Simulation summary

Compound & Symmetry & Functional & Δn (n_e − n_o) \\
\hline
cubic B4As3P & #215 & DFT (PBEsol) & 0.000 \\
zinc-blende BP & #216 & DFT (PBEsol) & 0.000 \\